Task: estimate the r²SCAN result for tetragonal Sr2NiPd4As3 [No. 115].
Answer: As 4p orbital occupancy per atom 3.9 and centroid of the occupied As 4p PDOS (E_F = 0) -3.60 eV

Task: estimate the r²SCAN result for orthorhombic EuIrGa2 [No. 63].
Answer: Eu 5d orbital occupancy per atom 1.7, centroid of the occupied Eu 5d PDOS (E_F = 0) -3.12 eV, Eu 4f orbital occupancy per atom 6.8, centroid of the occupied Eu 4f PDOS (E_F = 0) -0.37 eV, Ir 5d orbital occupancy per atom 8.1 and centroid of the occupied Ir 5d PDOS (E_F = 0) -2.71 eV

Task: estimate the r²SCAN result for orthorhombic Sc6Pd5Al [No. 65].
Answer: Sc 3d orbital occupancy per atom 1.8, centroid of the occupied Sc 3d PDOS (E_F = 0) -2.25 eV, Pd 4d orbital occupancy per atom 9.3, centroid of the occupied Pd 4d PDOS (E_F = 0) -3.65 eV, Al 3p orbital occupancy per atom 2.7 and centroid of the occupied Al 3p PDOS (E_F = 0) -2.42 eV

Task: estimate the r²SCAN result for tetragonal Sc5Ga2Sb [No. 140].
Answer: Sb 5s orbital occupancy per atom 1.5, centroid of the occupied Sb 5s PDOS (E_F = 0) -10.21 eV, Sb 5p orbital occupancy per atom 4.0 and centroid of the occupied Sb 5p PDOS (E_F = 0) -3.44 eV

Task: estimate the r²SCAN result for orthorhombic Zr3CoC [No. 63].
Answer: Zr 4d orbital occupancy per atom 3.0, centroid of the occupied Zr 4d PDOS (E_F = 0) -1.93 eV, Co 3d orbital occupancy per atom 7.8, centroid of the occupied Co 3d PDOS (E_F = 0) -1.94 eV, C 2p orbital occupancy per atom 3.3 and centroid of the occupied C 2p PDOS (E_F = 0) -2.82 eV

Q: What does r²SCAN give for orthorhombic Sc2AgGa3 [No. 25]?
A: The Sc 3d orbital occupancy per atom is 1.9, the centroid of the occupied Sc 3d PDOS (E_F = 0) is -1.80 eV, the Ag 4d orbital occupancy per atom is 9.7, the centroid of the occupied Ag 4d PDOS (E_F = 0) is -5.55 eV, the Ga 4s orbital occupancy per atom is 1.1 and the centroid of the occupied Ga 4s PDOS (E_F = 0) is -6.92 eV.

Q: What does r²SCAN give for hexagonal Y3Mg3IrCuAu [No. 174]?
A: The Au 5d orbital occupancy per atom is 9.6 and the centroid of the occupied Au 5d PDOS (E_F = 0) is -5.14 eV.

Task: estimate the r2SCAN+U result for BiCuF5 [C2/c].
Answer: F 2p orbital occupancy per atom 5.7 and fluorine 2p band centre (filled states only, valence band top at zero) -2.93 eV

Task: estimate the r²SCAN result for tetragonal SrCeV2O8 [No. 119].
Answer: Ce 5d orbital occupancy per atom 1.3, cerium 5d band centre (filled states only, valence band top at zero) -2.70 eV, Ce 4f orbital occupancy per atom 0.8, cerium 4f band centre (filled states only, valence band top at zero) -1.32 eV, V 3d orbital occupancy per atom 2.9 and vanadium 3d band centre (filled states only, valence band top at zero) -2.82 eV

Q: What does r²SCAN give for orthorhombic CaY3Pt2 [No. 26]?
A: The Y 4d orbital occupancy per atom is 2.1, the centroid of the occupied Y 4d PDOS (E_F = 0) is -1.93 eV, the Pt 5d orbital occupancy per atom is 9.0 and the centroid of the occupied Pt 5d PDOS (E_F = 0) is -3.43 eV.

Q: What does r²SCAN give for tetragonal Mn(BH4)2 [No. 142]?
A: The Mn 3d orbital occupancy per atom is 5.3, the manganese 3d band centre (filled states only, valence band top at zero) is -1.59 eV, the B 2p orbital occupancy per atom is 2.8, the boron 2p band centre (filled states only, valence band top at zero) is -2.65 eV, the H 1s orbital occupancy per atom is 1.0 and the hydrogen 1s band centre (filled states only, valence band top at zero) is -3.89 eV.

Task: estimate the r²SCAN result for orthorhombic HfRuSi [No. 46].
Answer: Hf 5d orbital occupancy per atom 3.1, centroid of the occupied Hf 5d PDOS (E_F = 0) -2.96 eV, Ru 4d orbital occupancy per atom 7.4, centroid of the occupied Ru 4d PDOS (E_F = 0) -2.76 eV, Si 3p orbital occupancy per atom 2.9 and centroid of the occupied Si 3p PDOS (E_F = 0) -3.79 eV

Q: What does r2SCAN+rVV10 give for C4H3N3O [Pna21]?
A: The C 2p orbital occupancy per atom is 2.3, the carbon 2p band centre (filled states only, valence band top at zero) is -5.73 eV, the H 1s orbital occupancy per atom is 0.5, the hydrogen 1s band centre (filled states only, valence band top at zero) is -7.86 eV, the O 2p orbital occupancy per atom is 4.7 and the oxygen 2p band centre (filled states only, valence band top at zero) is -3.77 eV.

Task: estimate the r²SCAN result for orthorhombic Sr4RuNbO8 [No. 65].
Answer: Ru 4d orbital occupancy per atom 6.2, ruthenium 4d band centre (filled states only, valence band top at zero) -3.13 eV, Nb 4d orbital occupancy per atom 2.7, niobium 4d band centre (filled states only, valence band top at zero) -6.14 eV, O 2p orbital occupancy per atom 5.1 and oxygen 2p band centre (filled states only, valence band top at zero) -4.48 eV

Task: estimate the r²SCAN result for orthorhombic La2IrS5 [No. 55].
Answer: La 5d orbital occupancy per atom 1.8, La 4f orbital occupancy per atom 0.2, centroid of the occupied La 4f PDOS (E_F = 0) -1.88 eV, Ir 5d orbital occupancy per atom 7.4, centroid of the occupied Ir 5d PDOS (E_F = 0) -2.62 eV and S 3p orbital occupancy per atom 4.6

Q: What does r²SCAN give for monoclinic La2NiGa [No. 11]?
A: The La 5d orbital occupancy per atom is 2.2, the centroid of the occupied La 5d PDOS (E_F = 0) is -1.67 eV, the La 4f orbital occupancy per atom is 0.2, the centroid of the occupied La 4f PDOS (E_F = 0) is -1.30 eV, the Ni 3d orbital occupancy per atom is 8.8 and the centroid of the occupied Ni 3d PDOS (E_F = 0) is -1.97 eV.

Task: estimate the r²SCAN result for monoclinic Cs2BeO2 [No. 12].
Answer: Cs 5p orbital occupancy per atom 5.9, cesium 5p band centre (filled states only, valence band top at zero) -8.01 eV, O 2p orbital occupancy per atom 5.2 and oxygen 2p band centre (filled states only, valence band top at zero) -1.36 eV

Task: estimate the r2SCAN+rVV10 result for triclinic C10H12S4 [No. 2].
Answer: C 2p orbital occupancy per atom 3.1, H 1s orbital occupancy per atom 0.6, hydrogen 1s band centre (filled states only, valence band top at zero) -6.27 eV, S 3p orbital occupancy per atom 3.9 and sulfur 3p band centre (filled states only, valence band top at zero) -5.17 eV

Task: estimate the r²SCAN result for monoclinic Sr2BiZrO6 [No. 14].
Answer: O 2p orbital occupancy per atom 5.1 and centroid of the occupied O 2p PDOS (E_F = 0) -3.24 eV

Q: What does r2SCAN+rVV10 give for alpha-ZrI2?
A: The Zr 4d orbital occupancy per atom is 3.2, the zirconium 4d band centre (filled states only, valence band top at zero) is -2.24 eV, the I 5p orbital occupancy per atom is 5.2 and the iodine 5p band centre (filled states only, valence band top at zero) is -4.18 eV.

Q: What does r2SCAN+rVV10 give for tetragonal NpOI [No. 129]?
A: The I 5p orbital occupancy per atom is 5.2 and the iodine 5p band centre (filled states only, valence band top at zero) is -3.55 eV.

Task: estimate the r²SCAN result for Hf5Zr5Ga6 [Amm2].
Answer: Hf 5d orbital occupancy per atom 3.0, centroid of the occupied Hf 5d PDOS (E_F = 0) -1.71 eV, Zr 4d orbital occupancy per atom 2.9, centroid of the occupied Zr 4d PDOS (E_F = 0) -1.29 eV, Ga 4s orbital occupancy per atom 1.1 and centroid of the occupied Ga 4s PDOS (E_F = 0) -6.41 eV

Task: estimate the r2SCAN+rVV10 result for trigonal Ra2CaTe3 [No. 164].
Answer: Te 5s orbital occupancy per atom 1.9, tellurium 5s band centre (filled states only, valence band top at zero) -9.48 eV, Te 5p orbital occupancy per atom 5.4 and tellurium 5p band centre (filled states only, valence band top at zero) -1.12 eV

Q: What does r²SCAN give for Tl2PbSnF6 [P1]?
A: The Tl 6s orbital occupancy per atom is 1.8, the thallium 6s band centre (filled states only, valence band top at zero) is -3.20 eV, the Tl 6p orbital occupancy per atom is 0.5, the thallium 6p band centre (filled states only, valence band top at zero) is -3.44 eV, the Pb 6s orbital occupancy per atom is 1.8 and the lead 6s band centre (filled states only, valence band top at zero) is -5.78 eV.